First-principles data

Ca6Ag2In (Immm, #71) by DFT-r2SCAN => C11 48.1 GPa, C12 22.3 GPa, C13 20.9 GPa, C22 41.9 GPa, C23 14.3 GPa, C33 49.2 GPa
Ca2CuF8 (C2/m, #12) by DFT-r2SCAN => C11 128 GPa, C12 25.3 GPa, C13 65.8 GPa, C22 133 GPa, C23 37.0 GPa, C33 147 GPa
ZnN4H8Te (P2_1, #4) by r2SCAN+rVV10 => C11 42.9 GPa, C12 13.2 GPa, C13 12.4 GPa, C22 38.4 GPa, C23 14.0 GPa, C33 35.9 GPa
TiRhBi (F-43m, #216) by DFT-r2SCAN => C11 201 GPa, C12 106 GPa, C44 44.5 GPa
Sr3Cu2Fe2O5Se2 (I4/mmm, #139) by DFT-r2SCAN => C11 175 GPa, C12 98.9 GPa, C13 63.7 GPa, C33 119 GPa, C44 48.0 GPa, C66 75.1 GPa
Y8NSe3S3 (R-3m, #166) by DFT-r2SCAN => C11 155 GPa, C12 42.4 GPa, C13 56.1 GPa, C33 136 GPa, C44 66.1 GPa, C14 -21.6 GPa
NiP2 (Pnnm, #58) by DFT-r2SCAN => C11 229 GPa, C12 65.6 GPa, C13 140 GPa, C22 380 GPa, C23 43.7 GPa, C33 272 GPa
ZnC2S2O6F6 (R-3, #148) by r2SCAN+rVV10 => C15 0.6 GPa
NbAu3Zn2 (P4/mmm) by DFT-r2SCAN => C11 188 GPa, C12 128 GPa, C13 143 GPa, C33 165 GPa, C44 65.3 GPa, C66 50.6 GPa
scheelite-type KTcO4 by DFT-r2SCAN => C11 39.4 GPa, C12 18.6 GPa, C13 17.5 GPa, C33 39.8 GPa, C44 15.4 GPa, C66 15.5 GPa
LaPtAl3 (I4mm, #107) by DFT-r2SCAN => C11 160 GPa, C12 49.8 GPa, C13 75.6 GPa, C33 164 GPa, C44 52.5 GPa, C66 48.8 GPa
TaCo3B2 (Imma, #74) by DFT-r2SCAN => C44 199 GPa, C55 184 GPa, C66 124 GPa
Ca2LaMoO6 (P2_1/c, #14) by r2SCAN+U => C44 50.2 GPa, C55 52.5 GPa, C66 64.3 GPa, C15 0.4 GPa, C25 -20.4 GPa, C35 11.1 GPa
Sr6CdHf(BO3)6 (R-3, #148) by DFT-r2SCAN => C15 10.9 GPa
NiTeO4 (Imma, #74) by r2SCAN+U => C44 71.8 GPa, C55 55.7 GPa, C66 34.1 GPa
C26H32N2O8 (P-1, #2) by r2SCAN+rVV10 => C45 -1.1 GPa, C46 2.6 GPa, C56 -2.2 GPa
Ca2CuIrO6 (P-1, #2) by DFT-r2SCAN => C45 -12.5 GPa, C46 8.6 GPa, C56 4.3 GPa
Ca3AgO (Pm-3m, #221) by DFT-r2SCAN => C11 79.6 GPa, C12 39.1 GPa, C44 35.8 GPa
Ti4GeSi7 (P-1, #2) by DFT-r2SCAN => C44 106 GPa, C55 137 GPa, C66 125 GPa, C14 -10.3 GPa, C15 0.1 GPa, C16 0.0 GPa
CaAuInAl (C2/m, #12) by DFT-r2SCAN => C44 61.1 GPa, C55 46.4 GPa, C66 34.3 GPa, C15 -4.5 GPa, C25 3.6 GPa, C35 0.7 GPa
BaV13O18 (P-1, #2) by r2SCAN+U => C44 92.7 GPa, C55 98.5 GPa, C66 99.7 GPa, C14 8.5 GPa, C15 -9.2 GPa, C16 -10.8 GPa
Ca3LaB24 (Cmmm, #65) by DFT-r2SCAN => C44 223 GPa, C55 58.7 GPa, C66 59.7 GPa
BaIrO4 (P-1) by DFT-r2SCAN => C11 78.5 GPa, C12 46.6 GPa, C13 54.8 GPa, C22 189 GPa, C23 51.0 GPa, C33 87.1 GPa
LaZrTe3 (C2/m, #12) by r2SCAN+rVV10 => C11 86.6 GPa, C12 27.8 GPa, C13 27.9 GPa, C22 86.6 GPa, C23 37.6 GPa, C33 80.9 GPa